DFT results

formula & space group & functional & remark & energy of formation [eV per atom] \\
\hline
orthorhombic ordered InTe0.5S0.5 & Pmn21, no. 31 & r²SCAN & doubtful: it relaxed to a cell whose proportions differ from the given one's by over 8% & -0.53 \\